DFT results

Q: What does r²SCAN+rVV10 give for the reaction O-H* + SiH3(NiPr2) → O-SiH3* + HNiPr2 (SiH3(NiPr2) = (diisopropylamino)silane) on methylated a-SiO2 (SiOCH model) with 2.8 Si-CH3 and 1.4 OH per nm² (cell footprint 1.45 nm²) (remark: one patch of a glass that a learned potential made; the slab may have a lower form)?
A: The product-state length of the newly formed Si–O bond is 1.64 angstrom.